Simulation summary

Compound	Symmetry	Case	Theory	Remark	Result
alpha-quartz germanium oxide	P3121, no. 152	hydrogen interstitial, charge 0, spin 1/2, about C1 symmetry, nucleus: O with 2 Ge at 1.73 to 1.78 Å, 1.78 Å from the atom with the most spin	HSE06	this charge is never the stable one	smallest-magnitude principal value of the ¹⁷O hyperfine tensor -50.4 MHz; ¹⁷O principal hyperfine coupling constant (middle by magnitude) -50.9 MHz; ¹⁷O HFC principal value Aii (greatest in magnitude) -71.6 MHz; core-polarization contribution to the ¹⁷O isotropic hyperfine coupling constant 4.18 MHz
AlI(g) + e⁻ → Al(g) + I⁻(g)	-	-	B2GP-PLYP-D3(BJ)//ωB97X-D3(BJ)	not checked against measurements	thermochemical threshold Eth(0 K) 0.79 eV
gas-phase ligand exchange Al(CH3)2Cl + Al(CH3)2Cl → Al(CH3)Cl2 + Al(CH3)3	-	-	collision-limit rate theory on r²SCAN-D4//ωB97X-D3(BJ)	not checked against measurements; no saddle was found, and the real rate may be far lower	log10 of an upper limit on the rate constant (cm³ molecule⁻¹ s⁻¹) at 100 °C in the high-pressure limit -12.4; log10 of an upper limit on the rate constant (cm³ molecule⁻¹ s⁻¹) at 200 °C in the high-pressure limit -11.8; log10 of an upper limit on the rate constant (cm³ molecule⁻¹ s⁻¹) at 300 °C in the high-pressure limit -11.4; log10 of an upper limit on the rate constant (cm³ molecule⁻¹ s⁻¹) at 400 °C in the high-pressure limit -11.2
the aqueous cleavage of the B-N bond of B(OH)2-NHBH2 (a cluster model of boron nitride) by water (helped by H3PO4)	-	3 further explicit waters, etchant at 1 mol/L, associative path	r²SCAN-D4/SMD//B3LYP-D4	this method missed its lab check; in ωB97M-V/SMD it lies below a neighboring minimum, so is no barrier from that side	G(TS3, B-N breaking) − ΣG(isolated reactants) at 25 °C 49.4 kJ mol⁻¹
CaF2 (calcium fluoride)	Fm-3m, no. 225	tin substituting for calcium	DD-RSH-CAM	the host's gap may be too wide	(0/2+) defect level above the top of the valence band 7.45 eV; (0/2+) defect level below the bottom of the conduction band 5.89 eV; (2-/0) defect level above the top of the valence band 11.03 eV; (2-/0) defect level below the bottom of the conduction band 2.32 eV; (3-/2-) defect level above the top of the valence band 11.14 eV; (3-/2-) defect level below the bottom of the conduction band 2.21 eV
diffusion of the Al vacancy along the Σ5 (210)[001] symmetric tilt grain boundary in CsCl-type RuAl	-	-	r2SCAN	not checked against measurements; not relaxed in its magnetic state	lowest-direction migration energy relative to bulk -1.03 eV; migration barrier in the easiest direction minus the bulk's, plus the segregation energy -2.06 eV
SiCl2F2 adspecies on the Si termination of tetragonal WSi2(112)	-	-	optB88-vdW//rev-vdW-DF2	the same calculation in rev-vdW-DF2 missed its lab check on binding energies	ΔG_ads (harmonic approximation, 200 °C, 10 Pa) 0.78 eV; ΔG_ads (harmonic approximation, 300 °C, 10 Pa) 1.02 eV; ΔG_ads (harmonic approximation, 400 °C, 10 Pa) 1.25 eV
low-density amorphous InGaZnO4 (4.75 g/cm³)	-	O atom (bonded to 1 In and 2 Ga at 1.79 to 2.08 Å), defect-free, melt-quenched sample 4	LAK on r²SCAN geometries	such values missed their lab check; a learned potential made the glass	C_Q (e²qQ/h) of ¹⁷O 5.06 MHz
parallel-aligned WSe2 bilayer with the top layer shifted halfway from AbA BcB to AbA CaC stacking	-	bottom-up stacking notation, uppercase anions, clamped-ion calculation with symmetric dual-gate doping and 300 K carriers	LDA	not checked against measurements	electronic free energy vs. AbA BcB stacking at 3×10¹³ e⁻/cm² 18.41 meV per unit cell
Si(111), with one H on each top Si atom	-	etch step (*Si)3SiH + F(g) → (*Si)3Si• + HF(g) (F• taking H), 1.15 nm² cell	r²SCAN+rVV10	-	change in outward dipole moment per cell after the reaction step and removal of any gaseous product, relative to the surface before the step 0.00 e Å
adsorbate-free W(110) against model SiOCH (methylated a-SiO2, 2.8 Si-bound CH3 and 1.4 OH per square nanometre)	-	initial uptake of pentakis(dimethylamido)tantalum after the inhibitor (dimethylamino)trimethylsilane (100 Pa; a full layer wherever it stays), precursor gas at 10 Pa	transition-state theory on r²SCAN+rVV10 (no better than guessing on published processes)	this method missed its lab check on sticking probabilities; first steps on ideal surfaces, not a film's selectivity; one patch of a glass that a learned potential made; the slab may have a lower form; this approach missed its lab check on selectivity; uptake on W(110) is rough	log10 of the W(110)/SiOCH uptake rate ratio at 150 °C -27.2; log10 of the W(110)/SiOCH uptake rate ratio at 250 °C -22.8; log10 of the W(110)/SiOCH uptake rate ratio at 350 °C -20.0
the gas-phase dissociative ionization e⁻ + SbPhCl2 → SbCl2 + Ph⁺ + 2 e⁻	-	-	B2GP-PLYP-D3(BJ)//ωB97X-D3(BJ)	not checked against measurements	thermochemical threshold Eth(0 K) 11.17 eV